MoRe2Te8W (space group Imm2) | rev-vdW-DF2 (remark: doubtful: the average over energy may be far from the value at the Fermi level itself, and can even change the other way) | density of states N(E) averaged over approximately EF ± 0.4 eV 0.596 states/eV per atom
HfLiScSe4 (space group Imma) | r²SCAN | E_form -1.7 eV atom⁻¹
Ga3In2P5 (space group Cm), -1.2% [010] uniaxial strain | SevenNet-0+D3(BJ) (machine-learned potential) | strain energy 0.735 meV/atom | uniaxial normal stress (compression negative) -0.891 GPa
S10SnTi4 (space group C2/m) | PET-OMAD-S+D3(BJ) (machine-learned potential) | volume per atom 18 A^3/atom
CsLaIn2Cl6 (space group R3) | TASK | hole effective mass mh* harmonically averaged over directions 1.355 m0
LaO6Sn2Ta (space group R-3) | r²SCAN | hole effective mass mh* harmonically averaged over directions 0.702 m0
C2Zr3 (space group P4/mbm), in the unit cell of Zr3B2 | v2-sregTM | density of states N(E) averaged over approximately EF ± 0.2 eV 0.726 states/eV per atom
Na2SiMoN4 (space group I-4) | HSE06 | E_form -0.6 eV atom⁻¹
Ca2Sb2SeSr2 (space group I4/mmm), under 1 GPa | r²SCAN | volume per atom 34 A^3/atom
As2BiLa4Te (space group Cmmm) | r²SCAN | computed E_gap 0.0 eV
OCl2 (space group I41/amd), at 2 GPa | HSE06+D3 | a-axis lattice constant 7.422 Å | unit-cell edge length c 8.982 Å | density ρ 2.333 g/cm³ | average nearest-neighbor distance 1.680 Å | shortest O nearest-neighbour distance 1.680 Å | distance from oxygen to the furthest atom in its first coordination sphere 1.680 Å
PbS (space group I4/mmm) | TASK | reflectivity R(λ = 589 nm) 33.71 % | refractive index at 589 nm 3.751 | refractive index at 193 nm 1.121 | Im(ñ) at 193 nm 2.090; vs measured: PbS (rock salt, Fm-3m): refractive index 4.1 (300 K)
GaNiSc (space group P-62m) | vdW-DF2 (remark: doubtful) | density of states N(E) averaged over approximately EF ± 0.2 eV 0.751 states/eV per atom
Ge2NiP3 (space group Cm) | PBEsol+DMFT | largest screened d-shell local moment in the paramagnetic phase 0.075 Bohr magnetons | maximum equal-time d-shell moment 0.996 Bohr magnetons | quasiparticle mass enhancement factor m*/mb 1.158
SrCaF4 (space group P4/mmm) | DD-RSH-CAM | computed E_gap 13.1 eV
CdNiO2 (space group Pmmm) | HSE06 | density ρ 7.471 g/cm³ | average nearest-neighbor distance 2.243 Å | a-axis lattice constant 3.172 Å | length of lattice vector b 3.173 Å | unit-cell edge length c 4.485 Å | average nearest-neighbor distance at the 6-coordinate Cd site 2.243 Å
S2Sc6Zn (space group P-62m) | OFR2 (remark: doubtful: it includes the strain energy of another functional's geometry) | E_form -0.8 eV atom⁻¹
CaLaSe2 (space group P4/mmm) | r²SCAN | E_form -2.2 eV atom⁻¹
Ir2Te (space group P6_3/mmc) | SevenNet-l3i5 (machine-learned potential) | VRH shear modulus G 40.43 GPa | VRH-averaged elastic modulus E 113.9 GPa | C11 247.6 GPa | C12 182.6 GPa | C13 184.7 GPa | C33 286.0 GPa
CCo2Sc (space group P6_222) | mBEEF | density of states N(E) averaged over approximately EF ± 0.4 eV 0.789 states/eV per atom
C4Ta2VW (space group R-3m) | PBEsol | E_form -0.4 eV atom⁻¹
černýite (CdCu2S4Sn), -0.5% [100] uniaxial strain | r2SCANh | computed Eg (direct) 1.047 eV; vs measured: unstrained CdCu2S4Sn (stannite, I-42m): band gap 1.24 eV (300 K, direct, average or recommended value)
Al3Zr2 (space group Fdd2), -3% biaxial (001) strain at constant perpendicular cell length | r²SCAN | reflectivity R(λ = 589 nm) 50.70 % | refractive index at 589 nm 3.482 | Im(ñ) at 589 nm 2.857 | refractive index at 193 nm 1.842 | Im(ñ) at 193 nm 2.677
Sc6SnTe4S (space group C2/m) | PBEsol | volume per atom 23 A^3/atom
Cd2HgSe3 (space group Imm2) | GW (G0W0@HSE06) | computed E_gap 1.0 eV
Mg8O16Si3Ti (space group Pm) | r²SCAN (remark: doubtful) | electron band mass 8.17 m0
BaLaO6RuSr (space group F-43m) | r2SCAN+rVV10 (remark: not the ground state) | net spin moment 0.3 μB/atom
GeTaY (space group P4/nmm) | HISS | computed E_gap 0.0 eV
Mn4VW (space group P-3m1) | HSE06 | volume per atom 12 A^3/atom
CCl2Eu2N2 (space group C2/m) | LDA | net spin moment 2.0 μB/atom
Ni5Ru4 (space group I4/mmm) | WC | density of states N(E) averaged over approximately EF ± 0.2 eV 1.520 states/eV per atom
NbS6Se4Sn4 (space group P3m1) | BEEF-vdW | volume per atom 26 A^3/atom